Simulation summary

We ran ωB97X-D3(BJ) on the gas-phase oxidative addition Ir(EtCp)(CO) + SiH2Cl2 → IrH(SiHCl2)(EtCp)(CO) and found that its Hirshfeld charge at the Ir center of the product is 0.06 e.